Calculated properties

magnesia, Au replacing Mg, charge 0, spin 1/2, about D4h symmetry
functional: PBEsol on HSE06 geometries
total spin-up minus spin-down population of the Au atoms: 0.49 electrons
total spin-up minus spin-down population of the Mg atoms: 0.02 electrons
total spin-up minus spin-down population of the O atoms: 0.49 electrons